| crystal | space group | functional | remark | formation energy [eV per atom] |
|---|---|---|---|---|
| tetragonal AuSb | I4/mmm | DFT (PBEsol) | - | -0.02 |
| monoclinic In3GaN2As2 | Cm | DFT (PBEsol) | - | -0.03 |
| tetragonal CdHgZn2Te4 | P-42m | PET-MAD-S 1.6 (machine-learned potential) | - | -0.49 |
| tetragonal LaCo2BGe | I4mm | MS2 | doubtful: it includes the strain energy of another functional's geometry | -0.44 |
| cubic BAsO4 | F-43m | MACE-MPA-0 (machine-learned potential) | - | -1.64 |
| orthorhombic BaMgSi | Pnma | DFT (r2SCAN) | - | -0.42 |
| orthorhombic Y4AsBi3 | Cmmm | LAK | doubtful: it includes the strain energy of another functional's geometry | -1.03 |
| monoclinic PoTeSe4 | C2 | PET-MAD-S 1.6+D3(BJ) (machine-learned potential) | - | -0.02 |
| Zr2AuAg | Pmmm | hybrid DFT (HSE06) | doubtful: it relaxed to a cell whose proportions differ from the given one's by over 8% | -0.22 |
| hexagonal Ru7Pt | P-6m2 | hybrid DFT (HSE06) | doubtful: it includes the strain energy of another functional's geometry | 0.02 |
| cubic TiNi4Cu | F-43m | SevenNet-0 (machine-learned potential) | - | -0.23 |
| hexagonal Rb2Ag2SeTe | P-6m2 | r2SCAN+SOC | - | -0.78 |
| orthorhombic SrLaAgSe3 | Cmcm | DFT (r2SCAN) | - | -1.81 |
| tetragonal CuAl4Si | I4_1/amd | LAK | doubtful: it includes the strain energy of another functional's geometry | 0.03 |
| tetragonal HfSi3C4 | P-4m2 | DFT (PBEsol) | - | -0.10 |
| orthorhombic HfTa2WC4 | Pmm2 | PET-OMAD-S (machine-learned potential) | - | -0.57 |
| cubic Zr6CuGa | Pm-3 | hybrid DFT (HSE06) | doubtful: it includes the strain energy of another functional's geometry | -0.13 |
| tetragonal LaPdAs | I4_1md | hybrid DFT (HSE06) | - | -1.46 |
| hexagonal CsAlSi | P6_3/mmc | vdW-DF3-opt2 | - | -0.06 |
| tetragonal NaClF | I4/mmm | PBEsol+D3(BJ) | - | -2.02 |
| IrPtGe4 | P4/mmm | MS0 | - | -0.40 |
| monoclinic Mg2AuInSe4 | Cm | optB88-vdW | doubtful: it includes the strain energy of another functional's geometry | -0.78 |
| Al8P7As | F-43m | AM05 | doubtful: it includes the strain energy of another functional's geometry | -0.51 |
| tetragonal Cd5Cu | P4/mmm | hybrid DFT (HSE06) | doubtful: it relaxed to a cell whose proportions differ from the given one's by over 8% | 0.01 |